DFT (PBEsol) gives orthorhombic ZrSc2Pt3Pd3In3 (Imm2) (ε_biax = +2% in the (100) plane, all other strains zero) a lowest ω_opt(Γ) (< 0 if imaginary) of 23.27 cm⁻¹.
rev-vdW-DF2 gives tetragonal scandium rhodium nickel boride (ScRh2NiB) (P4/mmm) a lowest ω_opt(Γ) (< 0 if imaginary) of 105.0 cm⁻¹.
hybrid DFT (HSE06) predicts that tetragonal Nb-Ag compound NbAg4 (I4/m) (ε_biax = -3% in the (001) plane, all other strains zero) has a lowest ω_opt(Γ) (< 0 if imaginary) of 128.2 cm⁻¹.
rVV10 gives HfTiSe2Te2 (P2/m) a lowest ω_opt(Γ) (< 0 if imaginary) of -91.74 cm⁻¹.
DFT (r2SCAN) gives FeSi2 (P4/mmm) (-0.8% biaxial strain in the (001) plane) a lowest ω_opt(Γ) (< 0 if imaginary) of 243.6 cm⁻¹.
SevenNet-l3i5 (machine-learned potential) gives orthorhombic VTi3C2Si2 (Pmm2) a lowest ω_opt(Γ) (< 0 if imaginary) of 109.9 cm⁻¹.
hybrid DFT (HSE06) gives 1T-platinum ditelluride (-0.8% isotropic strain within the (0001) plane) a lowest ω_opt(Γ) (< 0 if imaginary) of 120.3 cm⁻¹.
DFT (r2SCAN) predicts that tetragonal Zn-Ni-Ga compound ZnNi2Ga (P4/mmm) has a lowest ω_opt(Γ) (< 0 if imaginary) of 158.1 cm⁻¹.
DFT (r2SCAN) gives trigonal potassium yttrium niobium oxide (K3YNb2O8) (P-3m1) a lowest ω_opt(Γ) (< 0 if imaginary) of -27.00 cm⁻¹, a mean high-frequency relative permittivity of 3.058, an orientationally averaged refractive index in the long-wavelength limit of 1.749 and a ne − no of 0.033.
hybrid DFT (HSE06) predicts that tetragonal tantalum niobium nitride (TaNb2N3) (P4/mmm) has a lowest ω_opt(Γ) (< 0 if imaginary) of 138.7 cm⁻¹.
DFT (PBEsol) gives YAgO2 (P63/mmc) a lowest ω_opt(Γ) (< 0 if imaginary) of 30.24 cm⁻¹, a mean high-frequency relative permittivity of 5.112, an orientationally averaged refractive index in the long-wavelength limit of 2.261 and a ne − no of -0.085.
MACE-MPA-0 (machine-learned potential) gives orthorhombic LiPr2Se3H (Immm) a lowest ω_opt(Γ) (< 0 if imaginary) of -335.7 cm⁻¹.